First-principles data

Crystal; Space group; Case; Functional; Remark; Result
wurtzite aluminum nitride; P6_3mc; Zn_Al-V_N associate, minimum-energy configuration at every charge state; hybrid DFT (HSE06); not checked against measurements; "formation energy change ΔE_form of the defect in charge state 0 for a -1.5% hydrostatic change in cell volume 15 meV; formation energy change ΔE_form of the defect in charge state 0 for a +1.5% hydrostatic change in cell volume -26 meV; strain-induced shift in formation energy under -2% in-plane biaxial strain on (001), charge state q = 0 -32 meV; strain-induced shift in formation energy under +2% in-plane biaxial strain on (001), charge state q = 0 -62 meV; change in defect formation energy at -1% strain under uniaxial stress along [100] for charge state 0, most favorable orientation -4 meV; change in defect formation energy at +1% strain under uniaxial stress along [100] for charge state 0, most favorable orientation -14 meV"
hexagonal lanthanum oxide; P-3m1; Hf_La defect, minimum-energy configuration at every charge state; hybrid DFT (HSE06); not checked against measurements; "formation enthalpy change ΔHf of the defect (q = -1, EF = E_VBM) at -1.5% hydrostatic volumetric strain -16 meV; formation enthalpy change ΔHf of the defect (q = -1, EF = E_VBM) at +1.5% hydrostatic volumetric strain -6 meV; strain-induced shift in formation energy under -2% in-plane biaxial strain on (001), q = -1, EF = E_VBM -86 meV; strain-induced shift in formation energy under +2% in-plane biaxial strain on (001), q = -1, EF = E_VBM -131 meV; formation energy at -1% strain under [100] uniaxial stress relative to the unstrained crystal, charge state -1, energetically most favourable orientation, Fermi level at the valence band maximum -66 meV; formation energy at +1% strain under [100] uniaxial stress relative to the unstrained crystal, charge state -1, energetically most favourable orientation, Fermi level at the valence band maximum -80 meV"
MnP-type NiSi; Pnma; In on Si's site; DFT (PBEsol); not checked against measurements; "change in defect formation energy at -1.5% volumetric strain under hydrostatic deformation 154 meV; change in defect formation energy at +1.5% volumetric strain under hydrostatic deformation -150 meV; formation energy relative to the unstrained crystal at -2% biaxial strain in the (001) plane 188 meV; formation energy relative to the unstrained crystal at +2% biaxial strain in the (001) plane -229 meV; ΔEf at -1% strain under uniaxial stress along [100] 46 meV; ΔEf at +1% strain under uniaxial stress along [100] -51 meV"
cubic yttrium oxide; -; Cu_Y defect, minimum-energy configuration at every charge state; hybrid DFT (HSE06); not checked against measurements; "formation enthalpy change ΔHf of the defect (q = -2, EF = E_VBM) at -1.5% hydrostatic volumetric strain 74 meV; formation enthalpy change ΔHf of the defect (q = -2, EF = E_VBM) at +1.5% hydrostatic volumetric strain -86 meV; formation energy shift for q = -2 at EF = EV under -2% in-plane biaxial strain on (001), energetically preferred orientation -28 meV; formation energy shift for q = -2 at EF = EV under +2% in-plane biaxial strain on (001), energetically preferred orientation -302 meV; formation energy at -1% strain under [110] uniaxial stress relative to the unstrained crystal, charge state -2, energetically most favourable orientation, Fermi level at the valence band maximum -23 meV; formation energy at +1% strain under [110] uniaxial stress relative to the unstrained crystal, charge state -2, energetically most favourable orientation, Fermi level at the valence band maximum -62 meV"